{"formula": "otherwise hydrogen-covered germanium (001)-(2×1) surface", "case": "reaction H2S(g) → SH* + H* (dissociative adsorption) at the two atoms of one dimer (bare Ge and bare Ge), 2.56 nm² surface cell", "xc": "transition-state theory on RPBE//r²SCAN+rVV10", "remark": "r2SCAN+rVV10 missed its lab check on barriers", "common logarithm of the barrier-crossing frequency per free site, in s⁻¹, from the gas at 1 Torr and 300 °C": 1.4, "common logarithm of the barrier-crossing frequency per free site, in s⁻¹, from the gas at 1 Torr and 400 °C": 1.6, "common logarithm of the barrier-crossing frequency per free site, in s⁻¹, from the gas at 1 Torr and 500 °C": 1.7, "log10 of the rate constant in s⁻¹ from the adsorbed state at 300 °C": 10.0}
{"formula": "short-circuited MIM structure (insulator: wurtzite AlN(0001), electrodes: WSi2(110))", "case": "8 cation planes thick, tetragonal WSi2 strained to fit the film, abrupt single-domain model", "xc": "PBEsol on r²SCAN+rVV10 geometries", "remark": "the same calculation in HSE06 missed its lab check; an electrode reconstructed", "electron injection barrier at the electrode from which the polarization points away [eV]": 2.20, "electron Schottky barrier height with polarization pointing toward the interface [eV]": 2.51, "hole injection barrier at the electrode from which the polarization points away [eV]": 2.03, "hole Schottky barrier height with polarization pointing toward the interface [eV]": 1.72}
{"formula": "hydrogenated amorphous silicon carbonitride (a-SiCN:H, 39 at.% H, Si36N22C28H54 cell)", "case": "reaction Si-C + CH3OH → Si-OCH3 + H-C of one molecule with one Si-C bond, scissile bond of 1.96 Å chosen to give a low-energy transition structure, attacked Si center bearing 1 N and 3 C, departing C bearing 1 H and 3 Si, angled 102°, 111° and 121° from that bond", "xc": "r²SCAN on r²SCAN+rVV10 geometries", "remark": "the same calculation in r2SCAN+rVV10 missed its lab check on reaction energies; the glass is a bond-switching model", "E(product) − E(empty glass) − E(free molecule) [eV]": -1.06}
{"formula": "Mo3Al2C", "sg": "P4132", "case": "r2SCAN structure", "xc": "r2SCAN", "ballistic conductance per unit area across the (001) plane [×10¹⁵ S/m²]": 0.322, "ballistic conductance per unit area across the (110) plane [×10¹⁵ S/m²]": 0.308, "ballistic conductance per unit area across the (111) plane [×10¹⁵ S/m²]": 0.313}
{"formula": "intermetallic Ni5Al3", "sg": "#65", "case": "a < b setting", "xc": "r²SCAN + defect scattering theory", "remark": "not checked against measurements", "dilute-limit defect resistivity per at.% of excess Ni, compensated by Ni antisites on the Al 2b sublattice [micro-ohm cm]": 11.4, "dilute-limit residual resistivity increase per at.% of excess Al, off-stoichiometry accommodated by Al antisites on the Ni 2a sublattice [micro-ohm cm]": 22.3}
{"formula": "anatase-phase TiO2 in which 1 La and 1 Ta replace Ti atoms in a cell of 16 formula units", "case": "relaxed to zero stress, lowest-energy configuration sampled, SG C2, axes as in ideal anatase, a ≤ b", "xc": "r²SCAN+rVV10", "remark": "not checked against measurements; includes local shifts around the defects", "mean polar off-centring of titanium along the a axis [Å]": 0.013, "b component of the average Ti polar displacement [Å]": 0.013, "mean polar displacement Δ_Ti along c [Å]": 0.000}
{"formula": "model native oxide of W: a-WO3, 4.1 OH nm⁻²", "case": "reaction Ru(cymene)(chd) → C16H21Ru* + H* (by C-H scission; Ru(cymene)(chd) = (1,3-cyclohexadiene)(p-cymene)ruthenium), 1.46 nm² supercell", "xc": "r²SCAN+rVV10", "remark": "this method missed its lab check on barriers; a lower path may exist; an electron probably moves on adsorption; one patch of a glass that a learned potential made; the adsorbed molecule is an ion", "activation energy Ea referenced to the adsorbed state [eV]": 1.58}
{"formula": "the gas-phase dissociation InCl(OiPr) → In(OiPr) + Cl", "xc": "PBE0-D3(BJ)//ωB97X-D3(BJ)", "remark": "not checked against measurements", "bond dissociation energy at 0 K [eV]": 2.13}
{"formula": "SiClI/RhSi(011) (MnP-type, Si-terminated, axes b < a < c)", "xc": "optB88-vdW//rev-vdW-DF2", "remark": "the same calculation in rev-vdW-DF2 missed its lab check", "E_form using HCl, SiH4, HI and H2 gases as references [eV]": -3.04}
{"formula": "boron nitride", "sg": "#216", "case": "P incorporated on the B sublattice, defect charge +1, spin moment 1 μB, phonon-electron scattering not included", "xc": "PBEsol (partly with r²SCAN force constants) + T-matrix and Boltzmann transport", "remark": "the same calculation in r2SCAN missed its lab check on dopants that give free carriers; the defect's scattering is probably a little low; leaves out scattering by the defect's spin or reorientation", "lattice contribution to the thermal conductivity at 300 K with 1 × 10¹⁷ defects per cm³ [W/(m K)]": 867, "κph (T = 300 K, n_def = 1 × 10¹⁸ cm⁻³) [W/(m K)]": 853, "lattice thermal conductivity κl (300 K, 1e19 defects/cm³) [W/(m K)]": 754, "lattice thermal conductivity at 300 K for a defect concentration of 1 × 10²⁰ cm⁻³ [W/(m K)]": 465, "lattice thermal conductivity at 300 K for a defect concentration of 1 × 10²¹ cm⁻³ [W/(m K)]": 200}
{"formula": "formation of the La(SiH3)Cl⁺/Cl⁻ ion pair in electron collisions with free La(SiH3)Cl2 molecules", "xc": "ωB97M-V//ωB97X-D3(BJ)", "remark": "not checked against measurements", "thermochemical threshold Eth(0 K) [eV]": 7.51}
{"formula": "an isolated pair of neutral Kr and In atoms", "case": "lowest electronic state found, relative to the separate atoms", "xc": "scalar-relativistic Hartree-Fock", "remark": "not checked against measurements", "pair potential V(r) at r = 3.5 Å [eV]": 0.105}
{"formula": "the reaction SiFI2* → SiI2* + F* on Ni-terminated δ-Ni2Si(100) (axes b < a < c)", "xc": "rev-vdW-DF2", "breaking F-Si bond distance at the TS [Å]": 2.10, "magnitude of the imaginary frequency at the transition state in the rigid-slab approximation [1/cm]": 229, "net charge on the adsorbate at the saddle point (Bader partitioning) [e]": -0.38, "ΔZPE‡ (forward) [eV]": -0.04}
{"formula": "amorphous InGaO_x (In/Ga = 2/1)", "case": "In atom (bonded to 6 O at 2.11 to 2.44 Å), no defects, quench #2", "xc": "r2SCAN", "remark": "such values missed their lab check, which had only other elements; a learned potential made the glass", "C_Q(¹¹⁵In) [MHz]": -234, "EFG asymmetry parameter η": 0.57}
{"formula": "amorphous form of InGaZnO4", "case": "Ga atom (bonded to 4 O; 3.02 Å from the defect) at interstitial H (charge -1; as a hydroxyl; nearest metals Zn at 2.4 Å, Zn at 2.6 Å, In at 2.8 Å, In at 2.8 Å and In at 2.9 Å)", "xc": "LAK on r²SCAN geometries", "remark": "such values missed their lab check; a learned potential made the glass; it may ionize in a larger cell; metals trap two of the electrons, and in HSE06 such forms are almost never as stable as charge +1", "⁷¹Ga quadrupole coupling constant (C_Q) [MHz]": 18.1}
{"formula": "TiO2 in the rutile structure with Be on 1 of the Ti sites and F on 2 of the O sites in 8 formula units", "case": "lowest in energy of the arrangements tried, relaxed to σij = 0, Cm space group", "xc": "DD-PBE0 on r²SCAN+rVV10 geometries", "remark": "not checked against measurements", "calculated E_gap [eV]": 3.66}